DFT results

Compound; Space group; Theory; Lattice thermal conductivity along the a axis at 300 K from the Boltzmann transport equation with r2SCAN [W/(m·K)]; Phonon thermal conductivity along b at 300 K from r²SCAN Boltzmann transport calculations [W/(m·K)]; c-axis κ_lat at 300 K from first-principles Boltzmann transport (r²SCAN) [W/(m·K)]; Mean free path above which phonons carry half of the heat at 300 K (Boltzmann transport, r²SCAN) [nm]; Tr(κL)/3 of the isotopically pure material at 300 K (BTE, r2SCAN functional) [W/(m·K)]; Proportion of heat-carrying phonon scattering due to four-phonon interactions in an r2SCAN BTE calculation at 300 K [%]
CaSn(BO3)2; R-3; DFT (r2SCAN); 12.94; 12.94; 7.68; 54.1; 11.49; 4.0